DFT results

dried a-SiO2 substrate with strained Si exposed at the surface and free OH at 1.4 groups/nm², reaction MoOCl4 → MoOCl2* + Cl* + Cl* (in which further bonds part too, opening one of the surface's Si-O bonds), supercell area 1.45 nm², p_gas = 10 Pa | transition-state theory on rev-vdW-DF2//r2SCAN+rVV10 (remark: this method missed its lab check on sticking probabilities; a lower path may exist; one patch of a glass that a learned potential made; other bonds change too; the slab has a lower form; with estimated vibrations) | log10 of the net rate per site in s⁻¹, ignoring competing reactions (150 °C): 4.2 | log10 of the net rate per site in s⁻¹, ignoring competing reactions (250 °C): 4.0 | log10 of the net rate per site in s⁻¹, ignoring competing reactions (350 °C): 3.7 | log10 of the net rate per site in s⁻¹, ignoring competing reactions (450 °C): 3.2